First-principles data

## uncovered Ta(110) surface, reaction MoOCl4 → MoOCl3* + Cl* (dissociative adsorption), 1.23 nm² cell
r²SCAN+rVV10 results
remark: other bonds change too
zero-point energy correction to the reaction energy from the separated reactants to the product: 0.01 eV

## Ge(111) with a monolayer of H (one on each outermost Ge atom), etch step (*Ge)SiH(OH)2 → *GeH + Si(OH)2(g) (Si(OH)2 leaving), 1.25 nm² cell
r²SCAN+rVV10 results
ZPVE correction to the reaction energy with the products desorbed and separated: -0.08 eV

## Si(110) with a monolayer of F (one on each outermost Si atom), etch step (*Si)SiF3 + H2O(g) → *SiH + SiF3(OH)(g) (H2O breaking the last Si-Si back bond; once the site has reacted with 2 F2), 1.25 nm² cell
r²SCAN+rVV10 results
remark: may include the relief of strain in an etched pit
vibrational zero-point energy of the separated products relative to that of the separated reactants: -0.03 eV

## Si0.5Ge0.5(100)-(2×1), with one Cl on each dimer atom, etch step Cl(g) → Cl (on its neighbour Si), with none of the surface's bonds parted (the first reaction of Cl• near the Ge-Si back bond of (*Si)2(*SiCl)GeCl), near the site: one Si atom starts bonded to Si at 2.35, Ge at 2.38, Ge at 2.40, Ge at 2.40 Å, 1.22 nm² cell
r²SCAN+rVV10 results
remark: its electronic state is in doubt; one random arrangement of the alloy; without the halogen atom's spin-orbit coupling
zero-point energy correction to the reaction energy, from separated reactants to product: 0.02 eV

## (101)-oriented alpha-cristobalite SiO2 with a silanol number of 4.9 OH/nm2 (all single silanols), reaction O-Zr(C5H5)(NMe2)2* + OH → O-Zr(C5H5)(NMe2)(NMeCH2)* + H2O (hydrogen abstraction by a radical; following O-H* + ZrCp(NMe2)3 → O-Zr(C5H5)(NMe2)2* + HNMe2; the grafted Zr is bonded to one O of the surface), 1.63 nm² cell
r²SCAN+rVV10 results
vibrational zero-point energy of the separated products relative to the separated reactants: -0.03 eV

## amorphous Y2O3, reaction Y-O + HBr → Y-Br + H-O of one molecule with one Y-O bond, at one 2.2 Å bond picked for a low transition state, with the attacked Y bonded to 6 O, and the leaving O to 4 Y at angles of 92°, 113° and 136° to the bond
r²SCAN+rVV10 results
remark: a learned potential made the glass; other bonds change too; the molecule falls apart with no barrier; includes a lasting rearrangement of the glass
zero-point energy correction to the reaction energy (relative to the free gas and the empty glass): 0.17 eV

## pristine In0.5Ga0.5As(110), etch step *AsH2 + *AsH → *As + AsH3(g) (AsH3 forming from AsH2 and a neighbouring AsH; once the site has reacted with 3 HCl), 1.46 nm² cell
r²SCAN+rVV10 results
remark: other bonds change too; the alloy is an ordered stand-in; the initial surface may have a lower form; the product's form varies between like surfaces
ZPVE correction to the reaction energy with the products desorbed and separated: -0.05 eV

## a-Si3N4 with 4.3 NH2/nm² and 4.3 NH/nm², etch step (*N)2(*NH)SiF + HF(g) → (*N)(*NH)SiF2 + *NH (HF breaking the Si-N back bond (to *N), with a neighbouring group of the surface as the proton's relay), at the Si that starts bonded to F at 1.61, N at 1.70, N at 1.78 and N at 1.82 Å, whose 1.82 Å bond breaks, 1.16 nm² cell
r²SCAN+rVV10 results
remark: its edge-sharing tetrahedra may be unusually reactive; one patch of a glass that a learned potential made; one site of one small amorphous model; the surface is metastable, as it has a lower form
ZPE correction to the reaction energy (separated reactants → product): 0.14 eV